Calculated properties

Task: estimate the GGA-PBEsol result for PbMg₄TeS₂Se₂ (Cm).
Answer: v_L (polycrystal) 4.459 km s⁻¹, transverse elastic wave velocity in the polycrystal 2.546 km s⁻¹ and Debye temperature from elastic wave velocities 300.0 K